diamond cubic Si (Fd-3m), Zn on Si's site next to interstitial O, charge -1, spin 1/2, about Cs symmetry, nucleus: Si with 1 O at 1.63 Å, 2 Si at 2.32 Å and 1 Zn at 2.48 Å, with the most spin / r²SCAN on HSE06 geometries / net unpaired spin inside the atomic Voronoi polyhedron: 0.256 electrons
4H-SiC, Ti at an interstitial site (Ti_i), 4H polytype, charge 0, spin 1, about Cs symmetry, nucleus: Ti with 6 C at 2.13 to 2.36 Å and 6 Si at 2.20 to 2.46 Å, part of the defect and with the most spin / PBEsol on HSE06 geometries (remark: the ground state is unsure) / net unpaired spin inside the atomic Voronoi polyhedron: 0.859 electrons
α-quartz SiO2, Zr-for-Si substitution adjacent to a vacant O site (ZrSi–VO), charge -1, spin 1/2, about C1 symmetry, nucleus: Si with 3 O at 1.68 Å, 2.66 Å from the atom with the most spin / HSE06 / net unpaired spin inside the atomic Voronoi polyhedron: 0.120 electrons / local s-channel spin population (PAW-sphere projection): -0.008 electrons / local p-channel spin population (PAW-sphere projection): 0.009 electrons / atomic d spin population ρd (PAW sphere): 0.012 electrons
monoclinic HfO2 (P21/c), interstitial Hf, charge -1, spin 1/2, about C1 symmetry, nucleus: Hf with 7 O at 2.12 to 2.28 Å and 1 Hf at 2.65 Å, 2.65 Å from the atom with the most spin / DD-PBE0 on HSE06 geometries / net unpaired spin inside the atomic Voronoi polyhedron: 0.225 electrons